First-principles data

Task: estimate the QSGW with the vertex result for cubic AlSb.
Answer: bandgap E_g (QSGW + vertex) 2.05 eV and smallest direct gap in vertex-corrected quasiparticle self-consistent GW 2.43 eV
As measured, it has a band gap of 1.65 eV (300 K) and a smallest direct gap of 2.22 eV (zincblende, 298 K, electroreflectance).